Simulation summary

Within DFT (r2SCAN), O interstitial in amorphous InGaZnO₄ (cooling rate 270 K/ps) (at a site where it rests at charge 0 as a peroxide ion, with O bonded to Ga at 1.98 Å, Ga at 2.12 Å, and O bonded to In at 2.09 Å, In at 2.22 Å) (remark: a learned potential made the glass; not checked against measurements, and a related check on crystals missed; a single hole may be bound too weakly; one site in one model; a lower form of another sort isn't counted; the holes would rather be in the valence band) is found to have a transition level below conduction band (-1/-2) of 1.38 eV and a transition level above valence band (-1/-2) of -0.14 eV.